r2SCAN+rVV10 gives the reaction Mo(cht)(CO)3 → Mo(cht)(CO)2* + CO* (Mo(cht)(CO)3 = tricarbonyl(cycloheptatriene)molybdenum) at a full inhibitor layer of butanal (bound by butanal → C4H7O* + ½ H2; 4.0 per nm²) on bare tungsten(110) (cell footprint 1.48 nm²) (remark: not checked against measurements; the inhibitors move aside, over an unknown barrier) a reaction energy (from the separated reactants to the adsorbed products) of -0.29 eV.
RPBE//r2SCAN+rVV10 predicts that the reaction O-H* + Ru(chd)(CO)3 → O-Ru(CO)3(chd·H)* (Ru(chd)(CO)3 = tricarbonyl(1,3-cyclohexadiene)ruthenium) on native-oxide model for ruthenium consisting of a disordered RuO2 layer on Ru(0001) with 3.8 OH per square nanometre (cell footprint 1.57 nm²) (remark: not checked against measurements; its electronic state is in doubt; one patch of a glass that a learned potential made; other bonds change too) has a reaction energy (from the separated reactants to the adsorbed products) of 1.17 eV.
r2SCAN+rVV10 predicts that the reaction MoF6 → MoF4* + F* + F* at a full inhibitor layer of bis(dimethylamino)dimethylsilane (bound by SiMe2(NMe2)2 → SiC6H17N2* + ½ H2; 2.0 per nm²) on bare molybdenum(110) (cell footprint 1.54 nm²) (remark: not checked against measurements; the inhibitors move aside, over an unknown barrier) has a reaction energy (from the separated reactants to the adsorbed products) of -4.50 eV.
optB88-vdW//r2SCAN+rVV10 gives the reaction O-H* + ZrCp(NMe2)3 → O-Zr(C5H5)(NMe2)2* + HNMe2 (ZrCp(NMe2)3 = (cyclopentadienyl)tris(dimethylamido)zirconium) at a full inhibitor layer of butanethiol (bound by BuSH + OH* → C4H9S* + H2O; 3.3 per nm²) on a-HfO2 slab with 6.7 surface OH per nm² (cell footprint 1.19 nm²) (remark: not checked against measurements; a surface atom is drawn up, over an unknown barrier; one patch of a glass that a learned potential made) a reaction energy (from the separated reactants to the adsorbed products) of -0.49 eV and a reaction energy (from the separated reactants to the separated products) of -0.06 eV.